First-principles data

[RPBE] SrF₂ (Fm3̄m), fluorite structure, (111)[112̄] shear, other stress components relaxed (remark: past the first instability in r2SCAN): true shear stress at a shear strain of 24.5% = 5.57 GPa, true shear stress at a shear strain of 25.4% = 5.50 GPa, true shear stress at a shear strain of 26.2% = 5.33 GPa, true shear stress at a shear strain of 28% = 4.75 GPa
[r²SCAN] InP (F4̄3m), ordered substitutional alloy with C occupying 1/8 of the P sites, F4̄3m In₈P₇C cell, zero net charge, (111)[112̄] shear deformation with all other strains free to relax: true shear stress at a shear strain of 21% = 3.51 GPa, true shear stress at a shear strain of 24.5% = 3.83 GPa, true shear stress at a shear strain of 28% = 4.08 GPa, true shear stress at a shear strain of 31.5% = 4.28 GPa, true shear stress at a shear strain of 35% = 4.40 GPa, true shear stress at a shear strain of 36.8% = 4.43 GPa
[r²SCAN+rVV10] BN (P6₃/mmc), layered hexagonal form, shear on (101̄0) in [1̄21̄0], remaining stress components zero: true shear stress at a shear strain of 1.4% = 5.10 GPa
[GGA-PBEsol] Ru (Fm-3m), under a constant hydrostatic pressure of 4 GPa, in shear on (111) along [11-2], other stresses relaxed, stress and strain counted from the hydrostatic state: true shear stress at a shear strain of 1.4% = 2.22 GPa, true shear stress at a shear strain of 3.5% = 5.50 GPa, true shear stress at a shear strain of 7% = 11.2 GPa